Calculated properties

Calculations on a free-standing (001) film of 6 cation layers cut from polar orthorhombic (Pca21) Hf0.5Zr0.5O2 (polar axis c, Hf and Zr in alternate planes, 1×2 cell, with 2 × (OH⁻ added on the positive face and H⁺ added on the negative face), doped with 1 La for Hf and 1 interstitial H per 53 Å² cell, dopants in the outermost cation layer at the polarization's negative face) with r2SCAN+rVV10 (remark: not checked against measurements) yield a mean effective co-ordination number of lanthanum of 5.0, a ⟨d_bond⟩ of La of 2.379 Å, an average Bader charge of La of 2.19 e, a d_min(La–H) of 3.39 Å and an average change in the vectors between bonded atoms far from any dopant of 0.01 Å.